DFT results

Task: estimate the r2SCAN+rVV10 shifted to the HSE06 gap result for ZrTeS₄ (Pmn2₁, no. 31).
Answer: index of refraction for a-polarized light (589 nm) 5.26, refractive index n along [010] at λ = 589 nm 5.19 and refractive index at 589 nm for light polarized along c 3.22